Computed values

With DFT-HSE06, we obtain for O-site F complexed with a N vacancy in sinoite (Si₂N₂O) (charge +1, spin 1/2, about C1 symmetry, nucleus: Si with 1 O at 1.61 Å and 2 N at 1.70 to 1.73 Å, with the most spin) (remark: this charge is never the stable one; the isotropic part lacks core polarization) a smallest-magnitude principal value of the ²⁹Si hyperfine tensor of -324 MHz, a ²⁹Si A-tensor principal component of second-largest magnitude of -325 MHz and a largest-magnitude principal value of the ²⁹Si hyperfine tensor of -411 MHz. With DFT-HSE06, we obtain for a substitutional Ir atom in diamond cubic Si (charge 0, spin 1/2, about C3v symmetry, nucleus: Si with 4 Si at 2.35 to 2.36 Å, 5.86 Å from the atom with the most spin, mean of 3 alike) (remark: the isotropic part lacks core polarization) a smallest-magnitude principal value of the ²⁹Si hyperfine tensor of -16.3 MHz, a ²⁹Si A-tensor principal component of second-largest magnitude of -16.7 MHz and a largest-magnitude principal value of the ²⁹Si hyperfine tensor of -26.0 MHz. Calculations on Si-site P complexed with Si-site P in β-Si₃N₄ (charge +1, spin 1/2, about C1 symmetry, nucleus: Si with 4 N at 1.72 to 1.76 Å, 3.02 Å from the atom with the most spin) with DFT-HSE06 (remark: this charge is never the stable one; the isotropic part lacks core polarization) yield a smallest-magnitude principal value of the ²⁹Si hyperfine tensor of -21.0 MHz, a ²⁹Si A-tensor principal component of second-largest magnitude of -21.2 MHz and a largest-magnitude principal value of the ²⁹Si hyperfine tensor of -25.5 MHz. With DFT-HSE06, we obtain for Si-site C in alpha-quartz SiO₂ (space group P3₂21) (charge -1, spin 1/2, about C1 symmetry, nucleus: Si with 4 O at 1.60 to 1.63 Å, 2.9 Å from the atom with the most spin) (remark: this charge is never the stable one; the isotropic part lacks core polarization) a smallest-magnitude principal value of the ²⁹Si hyperfine tensor of -56.3 MHz, a ²⁹Si A-tensor principal component of second-largest magnitude of -56.4 MHz and a largest-magnitude principal value of the ²⁹Si hyperfine tensor of -68.4 MHz. With DFT-HSE06, we obtain for Hf-site Si in ferroelectric orthorhombic HfO₂ (charge +1, spin 1/2, about C1 symmetry, nucleus: Si with 6 O at 1.78 to 1.87 Å, part of the defect, 1.78 Å from the atom with the most spin) (remark: the electron may be partly the host's own; the isotropic part lacks core polarization) a smallest-magnitude principal value of the ²⁹Si hyperfine tensor of 31.0 MHz, a ²⁹Si A-tensor principal component of second-largest magnitude of 32.4 MHz and a largest-magnitude principal value of the ²⁹Si hyperfine tensor of 33.2 MHz. Calculations on C-site Cl complexed with a Si vacancy in 4H-SiC (space group P6₃mc) (4H polytype, charge +2, spin 3/2, on the hexagonal site of Si and the quasi-cubic site of C, about Cs symmetry, nucleus: Si with 4 C at 1.84 to 1.90 Å, 1.84 Å from the atom with the most spin) with DFT-HSE06 (remark: a state with opposed spins is lower; the ground state is unsure; the isotropic part lacks core polarization) yield a smallest-magnitude principal value of the ²⁹Si hyperfine tensor of 11.2 MHz, a ²⁹Si A-tensor principal component of second-largest magnitude of 11.8 MHz and a largest-magnitude principal value of the ²⁹Si hyperfine tensor of 12.3 MHz. With DFT-HSE06, we obtain for a Ge vacancy in zinc-blende Si₀.₅Ge₀.₅ (space group F4̄3m) (an ordered alloy, charge -3, spin 1/2, about C2v symmetry, nucleus: Si with 3 Ge at 2.44 to 2.46 Å, 3.1 Å from the atom with the most spin, mean of 2 alike) (remark: a lower, rearranged state exists; the state is in doubt; rough, as it's sensitive to the k-mesh; the isotropic part lacks core polarization) a smallest-magnitude principal value of the ²⁹Si hyperfine tensor of 26.2 MHz, a ²⁹Si A-tensor principal component of second-largest magnitude of 26.3 MHz and a largest-magnitude principal value of the ²⁹Si hyperfine tensor of 26.9 MHz. With DFT-HSE06, we obtain for Si-site B in HfSiO₄ (space group I4₁/amd) (charge 0, spin 1/2, about Cs symmetry, nucleus: Si with 4 O at 1.62 to 1.63 Å, 3.2 Å from the atom with the most spin) (remark: the isotropic part lacks core polarization) a smallest-magnitude principal value of the ²⁹Si hyperfine tensor of 0.12 MHz, a ²⁹Si A-tensor principal component of second-largest magnitude of 1.16 MHz and a largest-magnitude principal value of the ²⁹Si hyperfine tensor of 1.29 MHz.